PBE0-D3(BJ)//ωB97X-D3(BJ) gives the pre-reactive complex in the gas-phase reaction of HfI4 with SiH(OSiH3)3 to give HfHI3 and SiI(OSiH3)3 (singlet; second reactant: a molecular model of a hydride; surface modeled: silica) (remark: not checked against measurements) a ΔH(298 K) relative to separated reactants of -38.5 kJ mol⁻¹.

PBE0-D3(BJ)//ωB97X-D3(BJ) predicts that the reactant complex of the gas-phase ligand exchange Si(CH3)4 + AlCl3 → SiCl(CH3)3 + Al(CH3)Cl2 (singlet) (remark: not checked against measurements) has a ΔH(298 K) relative to separated reactants of -40.5 kJ mol⁻¹.

ωB97M-V//ωB97X-D3(BJ) predicts that the encounter complex in the gas-phase protolytic reaction of NbI5 with CH3OH yielding Nb(CH3O)I4 and HI (multiplicity: singlet) (remark: not checked against measurements) has a ΔH(298 K) relative to separated reactants of -69.5 kJ mol⁻¹.

ωB97M-V//ωB97X-D3(BJ) gives the complex of NbBr4I with AlBrI2 formed when NbBr5 and AlI3 exchange ligands in the gas phase (multiplicity: singlet) (remark: not checked against measurements) a ΔH(298 K) relative to separated reactants of -89.1 kJ mol⁻¹.

ωB97M-V//ωB97X-D3(BJ) predicts that the pre-reactive complex for the silylation reaction GaF3 + SiH2Cl2 → Ga(SiHCl2)F2 + HF in the gas phase (multiplicity: singlet) (remark: not checked against measurements) has a ΔH(298 K) relative to separated reactants of -56.2 kJ mol⁻¹.

r²SCAN-D4//ωB97X-D3(BJ) predicts that the reactant complex of the gas-phase ligand exchange Ir(EtCp)(chd) + AlH3 → IrH(chd) + AlH2(EtCp) (singlet; chd: 1,3-cyclohexadiene) (remark: not checked against measurements) has a ΔH(298 K) relative to separated reactants of -52.9 kJ mol⁻¹.

ωB97M-V//ωB97X-D3(BJ) predicts that the product complex of the gas-phase protolysis Ru(EtCp)(dmpd) + HCl → Ru(EtCp)Cl + Hdmpd (singlet; Hdmpd: 2,4-dimethyl-1,3-pentadiene, dmpd: 2,4-dimethylpentadienyl) (remark: not checked against measurements) has a ΔH(298 K) relative to separated reactants of -63.1 kJ mol⁻¹.

ωB97M-V//ωB97X-D3(BJ) gives the ZnCl2···H pre-reaction complex for gas-phase abstraction leading to ZnCl + HCl (2S+1 = 2) (remark: not checked against measurements) a ΔH(298 K) relative to separated reactants of -1.3 kJ mol⁻¹.

ωB97M-V//ωB97X-D3(BJ) gives the reactant complex of the gas-phase abstraction Ru(cymene)(chd) + H → Ru(cyclo[CH2CHCHCHCHCH])(cymene) + H2 (doublet; chd: 1,3-cyclohexadiene, cymene: p-cymene) (remark: not checked against measurements) a ΔH(298 K) relative to separated reactants of -80.5 kJ mol⁻¹.

ωB97M-V//ωB97X-D3(BJ) predicts that an intermediate of the gas-phase reaction Si(CH3)2(N(CH3)2)2 + Si(NH2)4 → Si(CH3)2(NH2)(N(CH3)2) + Si(NH2)3(N(CH3)2) (singlet, with both the old and the new bonds; second reactant: a molecular model of an amino group; surface modeled: silicon nitride) (remark: not checked against measurements) has a ΔH(298 K) relative to separated reactants of 98.3 kJ mol⁻¹.

PW6B95-D3(BJ)//ωB97X-D3(BJ) gives the reactant complex of the gas-phase reaction HfCl4 + Si(OH)(NH2)3 → Hf(OSi(NH2)3)Cl3 + HCl (singlet; second reactant: a molecular model of a silanol on nitride; surface modeled: silicon nitride) (remark: not checked against measurements) a ΔH(298 K) relative to separated reactants of -133.5 kJ mol⁻¹.

PW6B95-D3(BJ)//ωB97X-D3(BJ) predicts that the product complex of the gas-phase protolysis Ir(EtCp)(chd) + HI → Ir(chd)I + EtCpH (singlet; EtCpH: 1-ethylcyclopentadiene, chd: 1,3-cyclohexadiene) (remark: not checked against measurements) has a ΔH(298 K) relative to separated reactants of -56.4 kJ mol⁻¹.

PW6B95-D3(BJ)//ωB97X-D3(BJ) predicts that the product complex of the gas-phase silylation Cu(P(CH3)3)Cp + SiH4 → Cu(P(CH3)3)(SiH3) + CpH (singlet) (remark: not checked against measurements) has a ΔH(298 K) relative to separated reactants of 40.8 kJ mol⁻¹.

ωB97M-V//ωB97X-D3(BJ) predicts that the complex of Al(C2H5)(CH3)2 with Zn(C2H5)Cl formed when Al(CH3)2Cl and Zn(C2H5)2 exchange ligands in the gas phase (multiplicity: singlet) (remark: not checked against measurements) has a ΔH(298 K) relative to separated reactants of -67.9 kJ mol⁻¹.

ωB97M-V//ωB97X-D3(BJ) gives the reactant complex of the gas-phase abstraction Ru(PhEt)(chd) + H → Ru(cyclo[C(CHCH3)CHCHCHCHCH])(chd) + H2 (doublet; PhEt: ethylbenzene, chd: 1,3-cyclohexadiene) (remark: not checked against measurements) a ΔH(298 K) relative to separated reactants of -71.4 kJ mol⁻¹.

r²SCAN-D4//ωB97X-D3(BJ) gives an intermediate in the gas-phase exchange of ligands between MoOCl3 and AlH3 to give MoH(O)Cl2 and AlH2Cl (doublet, with both the old and the new bonds) (remark: not checked against measurements) a ΔH(298 K) relative to separated reactants of -149.8 kJ mol⁻¹.

r²SCAN-D4//ωB97X-D3(BJ) gives the reactant complex of the gas-phase ligand exchange SiH3N(CH3)2 + Al(C2H5)3 → SiH3CH2CH3 + Al(N(CH3)2)(C2H5)2 (multiplicity: singlet) (remark: not checked against measurements) a ΔH(298 K) relative to separated reactants of -91.3 kJ mol⁻¹.

ωB97M-V//ωB97X-D3(BJ) predicts that the product complex of the gas-phase ligand exchange Pt(CH3)2(cod) + BH3 → PtH(CH3)(cod) + BH2CH3 (singlet; cod: 1,5-cyclooctadiene) (remark: not checked against measurements) has a ΔH(298 K) relative to separated reactants of -129.3 kJ mol⁻¹.

PBE0-D3(BJ)//ωB97X-D3(BJ) gives the product complex of the gas-phase ligand exchange Rh(acac)3 + AlH3 → RhH(acac)2 + AlH2(acac) (singlet; acac: acetylacetonate) (remark: not checked against measurements) a ΔH(298 K) relative to separated reactants of -233.5 kJ mol⁻¹.

PW6B95-D3(BJ)//ωB97X-D3(BJ) predicts that the reactant complex of the gas-phase protolysis ScCl3 + N2H4 → Sc(NH2NH)Cl2 + HCl (singlet) (remark: not checked against measurements) has a ΔH(298 K) relative to separated reactants of -152.7 kJ mol⁻¹.

r²SCAN-D4//ωB97X-D3(BJ) gives the product complex of the gas-phase ligand exchange MoOCl3 + AlH(CH3)2 → MoH(O)Cl2 + Al(CH3)2Cl (doublet) (remark: not checked against measurements) a ΔH(298 K) relative to separated reactants of -183.4 kJ mol⁻¹.

PW6B95-D3(BJ)//ωB97X-D3(BJ) predicts that the reactant complex of the gas-phase oxidative addition Ru(tmm)(CO)2 + HI → RuH(tmm)I(CO)2 (singlet; tmm: trimethylenemethane) (remark: not checked against measurements) has a ΔH(298 K) relative to separated reactants of -73.9 kJ mol⁻¹.

ωB97M-V//ωB97X-D3(BJ) gives the product complex of the gas-phase ligand exchange Sc(N(CH3)2)3 + AlH3 → ScH(N(CH3)2)2 + AlH2(N(CH3)2) (multiplicity: singlet) (remark: not checked against measurements) a ΔH(298 K) relative to separated reactants of -242.9 kJ mol⁻¹.

r²SCAN-D4//ωB97X-D3(BJ) predicts that the pre-reactive complex for the silylation reaction ScCl3 + SiHCl3 → Sc(SiCl3)Cl2 + HCl in the gas phase (multiplicity: singlet) (remark: not checked against measurements) has a ΔH(298 K) relative to separated reactants of -57.4 kJ mol⁻¹.

r²SCAN-D4//ωB97X-D3(BJ) predicts that the entrance-channel complex of the gas-phase HF + c-(NHSiH2NHSiH2) → NH2SiH2NHSiH2F reaction (singlet; second reactant: a molecular model of a silazane ring of two Si; surface modeled: silicon nitride) (remark: not checked against measurements; a structure keeps a stray imaginary mode) has a ΔH(298 K) relative to separated reactants of -36.6 kJ mol⁻¹.

PW6B95-D3(BJ)//ωB97X-D3(BJ) predicts that the reactant complex of the gas-phase reaction Hf(MeCp)2(CH3)2 + HOSiH2OSiH2OH → Hf(OSiH2OSiH2OH)(MeCp)2(CH3) + CH4 (singlet; second reactant: a molecular model of a pair of neighbouring silanols; surface modeled: silica) (remark: not checked against measurements) has a ΔH(298 K) relative to separated reactants of -30.5 kJ mol⁻¹.

PW6B95-D3(BJ)//ωB97X-D3(BJ) gives the complex of GeCl3CH3 with Al(CH3)2Cl formed when GeCl4 and Al(CH3)3 exchange ligands in the gas phase (multiplicity: singlet) (remark: not checked against measurements) a ΔH(298 K) relative to separated reactants of -160.7 kJ mol⁻¹.

ωB97M-V//ωB97X-D3(BJ) predicts that the exit-channel complex of the gas-phase Si(CH3)3(OCH3) + HOSiH2OSiH2OH → Si(CH3)3(OSiH2OSiH2OH) + CH3OH reaction (singlet; second reactant: a molecular model of a pair of neighbouring silanols; surface modeled: silica) (remark: not checked against measurements) has a ΔH(298 K) relative to separated reactants of -64.5 kJ mol⁻¹.

PW6B95-D3(BJ)//ωB97X-D3(BJ) predicts that the reactant complex of the gas-phase ligand exchange Ru(dmpd)2 + Al(CH3)3 → Ru(dmpd)(CH3) + Al(dmpd)(CH3)2 (singlet; dmpd: 2,4-dimethylpentadienyl) (remark: not checked against measurements) has a ΔH(298 K) relative to separated reactants of -33.6 kJ mol⁻¹.

ωB97M-V//ωB97X-D3(BJ) gives an intermediate in the gas-phase exchange of ligands between MoF6 and AlI3 to give MoF5I and AlFI2 (singlet, both breaking and forming bonds present) (remark: not checked against measurements) a ΔH(298 K) relative to separated reactants of -36.3 kJ mol⁻¹.

PBE0-D3(BJ)//ωB97X-D3(BJ) gives the prereactive complex (MoOCl4 + Si(OH)(CH3)(OSiH3)2 → MoO(OSi(CH3)(OSiH3)2)Cl3 + HCl, gas phase) (singlet; second reactant: a molecular model of a silanol beside a methyl; surface modeled: a low-k organosilicate) (remark: not checked against measurements) a ΔH(298 K) relative to separated reactants of -66.1 kJ mol⁻¹.

ωB97M-V//ωB97X-D3(BJ) gives the reactant complex of the gas-phase oxidative addition Ir(MeCp) + SiH2Cl2 → IrH(SiHCl2)(MeCp) (on the triplet surface) (remark: not checked against measurements; strong spin-orbit coupling is left out) a ΔH(298 K) relative to separated reactants of -105.9 kJ mol⁻¹.